DFT results

Sb2STe2, neutral antimony vacancy defect (6-fold site) in a sheet, 35-atom cell | DFT-PBEsol (remark: doubtful: the moment doesn't fit the electron count, so bands are partly filled on this k-mesh) | calculated largest energy gap near the Fermi level 0.808 eV | calculated energy gap between occupied and unoccupied states 0.000 eV